According to HSE06+D3, rhombohedral SiCl3 (R-3) (+2.25% shear strain between [1-100] and [11-20]) (remark: doubtful) has a hole conductivity effective mass (directional harmonic mean) of 2.438 mₑ.